amorphous InZnO_x (In/Zn = 2/1), In atom (bonded to 5 O at 2.04 to 2.17 Å) (the higher in coupling of 2 such), defect-free, melt-quenched sample 6 by r2SCAN with semicore states (remark: such values missed their lab check, which had only other elements; a learned potential made the glass) → quadrupole coupling C_Q of ¹¹⁵In 120 MHz
amorphous InZnO_x (In/Zn = 1/1), In atom (bonded to 6 O at 2.12 to 2.30 Å), defect-free, melt-quenched sample 6 by LAK on r2SCAN geometries (remark: such values missed their lab check, which had only other elements; a learned potential made the glass) → quadrupole coupling C_Q of ¹¹⁵In -163 MHz
amorphous In-Ga-Zn oxide (In:Ga:Zn = 3:1:1), In atom (bonded to 6 O; 3.33 Å from the defect) at interstitial H (charge +1; as a hydroxyl; nearest metals In at 2.4 Å, Zn at 2.6 Å, In at 2.6 Å, In at 2.9 Å and Ga at 3.0 Å) by r²SCAN (remark: such values missed their lab check, which had only other elements; a learned potential made the glass; the sign means little, as η is near 1) → quadrupole coupling C_Q of ¹¹⁵In -121 MHz, field-gradient asymmetry η 0.99
amorphous InZnO_x (In/Zn = 5/1), In atom (bonded to 5 O; 3.97 Å from the defect) at an O vacancy holding two H (charge 0; as two H on metals; the missing O was bonded to 3 In; nearest metals In at 1.8 Å, In at 2.3 Å, In at 2.4 Å, In at 3.1 Å and In at 3.3 Å) by HSE06 on r2SCAN geometries (remark: such values missed their lab check, which had only other elements; a learned potential made the glass) → quadrupole coupling C_Q of ¹¹⁵In -171 MHz
low-density non-crystalline InGaZnO4 (mass density 5.53 g/cm³), In atom (bonded to 6 O; 3.21 Å from the defect) at an O vacancy with one H 2.2 Å away (charge -1; as H on metal; the missing O was bonded to 2 In and 1 Ga; the metals nearest to the vacant site are In at 1.4 Å, In at 1.9 Å, Ga at 2.9 Å, Zn at 3.0 Å and Ga at 3.1 Å) by LAK on r2SCAN geometries (remark: such values missed their lab check, which had only other elements; a learned potential made the glass; it may ionize in a larger cell; metals trap two of the electrons, and in HSE06 such forms are almost never as stable as charge +1) → quadrupole coupling C_Q of ¹¹⁵In 262 MHz
amorphous InZnO_x (In/Zn = 1/2), In atom (bonded to 6 O at 2.08 to 2.61 Å), defect-free, melt-quenched sample 3 by r2SCAN with semicore states (remark: such values missed their lab check, which had only other elements; a learned potential made the glass; the sign means little, as η is near 1) → quadrupole coupling C_Q of ¹¹⁵In 145 MHz
amorphous In-Ga oxide (In:Ga = 2:1), In atom (bonded to 5 O at 2.03 to 2.13 Å), defect-free, quenched sample 5 by LAK on r2SCAN geometries (remark: such values missed their lab check, which had only other elements; a learned potential made the glass) → quadrupole coupling C_Q of ¹¹⁵In 139 MHz
amorphous In2O3, In atom (bonded to 5 O; 3.42 Å from the defect) at an O vacancy (charge 0; the missing O was bonded to 4 In; nearest metals In at 1.7 Å, In at 2.0 Å, In at 2.3 Å, In at 2.7 Å and In at 3.4 Å) by HSE06 on r2SCAN geometries (remark: such values missed their lab check, which had only other elements; a learned potential made the glass) → quadrupole coupling C_Q of ¹¹⁵In 334 MHz
amorphous In-Ga oxide (In:Ga = 1:1), In atom (bonded to 5 O at 2.08 to 2.24 Å), defect-free, quenched sample 7 by r2SCAN with semicore states (remark: such values missed their lab check, which had only other elements; a learned potential made the glass; the sign means little, as η is near 1) → quadrupole coupling C_Q of ¹¹⁵In 263 MHz
In-Ga-Zn oxide (amorphous, 2:3:1 metal atomic ratio), In atom (bonded to 6 O; 2.77 Å from the defect) at interstitial H (charge -1; as a hydroxyl; nearest metals Ga at 2.3 Å, Ga at 2.4 Å, In at 2.7 Å, In at 2.8 Å and In at 3.0 Å) by r²SCAN (remark: such values missed their lab check, which had only other elements; a learned potential made the glass; metals trap two of the electrons, and in HSE06 such forms are almost never as stable as charge +1; includes a lasting rearrangement of the glass) → quadrupole coupling C_Q of ¹¹⁵In -194 MHz, field-gradient asymmetry η 0.24
In-Ga-Zn oxide (amorphous, 2:1:3 metal atomic ratio), In atom (bonded to 5 O; 3.66 Å from the defect) at interstitial H (charge +1; as a hydroxyl; nearest metals Zn at 2.4 Å, In at 2.7 Å, In at 2.7 Å, Zn at 2.9 Å and Zn at 3.0 Å) by HSE06 on r2SCAN geometries (remark: such values missed their lab check, which had only other elements; a learned potential made the glass; the sign means little, as η is near 1) → quadrupole coupling C_Q of ¹¹⁵In 126 MHz
amorphous InGaO_x (In/Ga = 3/1), In atom (bonded to 5 O; to 4 O without the defect; 3.80 Å from the defect) at an O vacancy (charge 0; the missing O was bonded to 2 In and 2 Ga; nearest metals Ga at 1.7 Å, In at 2.3 Å, Ga at 2.4 Å, In at 2.5 Å and Ga at 3.5 Å) by LAK on r2SCAN geometries (remark: such values missed their lab check, which had only other elements; a learned potential made the glass; the structure isn't a minimum in HSE06; it may ionize in a larger cell) → quadrupole coupling C_Q of ¹¹⁵In -162 MHz